First-principles data

At the r2SCAN+rVV10 level, a neutral S atom on N's site in clean AlN(112̄0) surface (periodic cell with a 1.07 nm² cross section) (remark: this method missed its lab check; the reference has a trapped carrier, so it depends on that one's depth) shows a segregation energy from the fifth atomic layer to the top atomic layer (negative if favourable) of -3.11 eV, a segregation energy from the fifth atomic layer to the second atomic layer (negative if favourable) of -1.38 eV, a segregation energy from the fifth atomic layer to the third atomic layer (negative if favourable) of -0.74 eV and a segregation energy from the fifth atomic layer to the fourth atomic layer (negative if favourable) of -0.31 eV.
At the DFT (r2SCAN) level, a Cr atom occupying a La lattice site in A-type lanthanum oxide (defect charge of +3) shows a Bader charge of O (mean over 2 atoms 1.6 Å from the defect's centre) of -0.94 e, a Bader charge of O (one atom 1.7 Å from the defect's centre, the lower in value of 2 sorts there) of -1.06 e, a Bader charge of O (one atom 1.7 Å from the defect's centre, the higher in value of 2 sorts there) of -0.94 e, a Bader charge of La (mean over 2 atoms 3.5 Å from the defect's centre) of 2.08 e, a Bader charge of O (one atom 3.5 Å from the defect's centre) of -1.38 e and a Bader charge of O (mean over 2 atoms 3.6 Å from the defect's centre) of -1.38 e.
At the DFT (r2SCAN) level, a Zn atom (bonded to 4 O and 1 H; to 4 O without the defect; 2.02 Å from the defect) at interstitial H (charge -1; as H on metal; nearest metals Zn at 1.7 Å, Zn at 2.0 Å, Zn at 2.4 Å, Zn at 2.5 Å and Zn at 2.9 Å) in amorphous GaZnO_x (Ga/Zn = 1/5) (remark: not checked against measurements; a learned potential made the glass; usually not the lowest form at this charge; without the cell's charged background, about 0.2 eV higher per unit of positive charge; with the core hole its sign may differ) shows an initial-state Zn 1s binding-energy shift (relative to its element's mean in the defect-free film) of -0.08 eV and an initial-state Zn 1s binding-energy shift (relative to the same atom without the defect) of -0.10 eV.
According to HISS, interstitial Zn near the interface of amorphous SiO2 on amorphous InGaZnO4 (model 2) (3.9 Å into the amorphous SiO2 from interface 2, bonded to 3 O at charge +2, unbonded at charge 0) (remark: one site in one model; one charge is only metastable; the same calculation in HSE06 missed its lab check) has a transition level above valence band of amorphous InGaZnO4 (+1/0) of 4.08 eV.